DFT results

PBEsol gives the (10$\bar{1}$0) face of Bi1 Sc2 Se1 in R$\bar{3}$m (slab thickness = 6.9 Å) a work function of 4.01 eV. r2SCAN+D3(BJ) gives Ag substituting for Ga in zinc-blende GaSb in F-43m (12.5% Ag) (remark: doubtful) a net spin moment of the cell of 0.344 μB and a largest spin moment on one atom of 0.036 μB. PBEsol predicts that a (100)-oriented slab of Ag5 Al3 (thickness ≈ 9 Å, indexed as {103} in the underlying tetragonal cell, Au substituted for the outermost Ag) has a mean distance to the nearest neighbour of 2.652 Å, a height between the outermost atoms of 8.277 Å and a distance from a replaced site to the nearest atom of the rest of the film of 2.570 Å. MACE-MPA-0 (machine-learned potential) predicts that Ac1 Se2 Tl1 in R$\bar{3}$m has an elastic constant C44 of 16.62 GPa, a Poisson's ratio (Hill average) of 0.276, a longitudinal speed of sound in a polycrystal of 2.829 km/s, a transverse speed of sound in a polycrystal of 1.573 km/s and an elastic Debye temperature of 159.1 K. r²SCAN gives the (010) face of Co2 La1 Y1 in Amm2 (slab thickness = 8.0 Å) a density of states within about 0.2 eV of the Fermi level of 0.841 states/eV per atom. PBEsol predicts that neutral v$_{\mathrm{As}}$ (site 1 of 5) in Al6 As5 Ga1 P2 in Imm2 (28-atom supercell, referenced to the pure elements) has a defect formation energy of 3.53 eV. r²SCAN predicts that neutral In$_{\mathrm{Ir}}$ in In1 Ir1 Mg2 O6 in R3 (40-atom host supercell) (remark: not the ground state) has a net spin moment of the cell of 8 μB and a largest spin moment on one atom of 1.172 μB. LDA gives Ag1 Ga1 O1 S1 in I2$_{1}$2$_{1}$2$_{1}$ (remark: doubtful: it includes the strain energy of another functional's geometry) an energy of mixing from AgGaS2 and AgGaO2 in the I-42d structure of 20.40 meV/atom.